1. AuSi$_{4}$P$_{2}$ (space group C2/m): r²SCAN volume per atom 17.9 A^3/atom
2. C$_{10}$H$_{8}$N$_{2}$ (space group P2$_{1}$/c), pressure: 3 GPa: r2SCAN+D3(BJ) calculated minimum vertical band gap 3.065 eV
3. ordered Sr$_{0.5}$Ca$_{0.5}$P$_{2}$ (space group C2), pressure: 3 GPa: vdW-DF3-opt1 (remark: doubtful: the k-mesh, or the interpolation on it, may be too coarse) N(E) within ~0.2 eV of E$_{F}$ 0.265 states/eV per atom
4. ZrPd2In5 (space group I4/mmm): PET-OMat-S (machine-learned potential) (remark: without LO-TO splitting) top zone-centre optical mode 163 cm^-1
5. C$_{5}$FeO$_{5}$ (space group C2/c), biaxially strained by +1.2% in the (100) plane: HSE06+D3 longest C bond length in the first coordination shell 1.147 Å
6. TiNb$_{2}$MoS$_{8}$ (space group Imm2), lattice fixed to that of ZrNb$_{2}$MoS$_{8}$: GFN1-xTB (tight binding) calculated VBM–CBM gap 0.00 eV
7. LuGaO3 (space group Pm-3m): vdW-DF-C09 conduction-band effective mass 0.47 m0
8. cupric hexafluorosilicate (space group P$\bar{3}$1c): SevenNet-0 (machine-learned potential) minimum optical phonon frequency ω$_{min}$ at the Γ point (imaginary modes negative) -49.84 cm^-1